Simulation summary

monoclinic HfO2 (P21/c), zirconium dopant on a hafnium site paired with an oxygen vacancy (ZrHf–VO), O site surrounded by 4 Hf atoms averaging 2.20 Å away, m_tot(q = 0) = 0 μB, m_tot(q = -1) = 1 μB | r²SCAN (remark: the host also self-traps holes; such values missed their lab check) | emission width at 0 K (hole capture at charge -1): 0.47 eV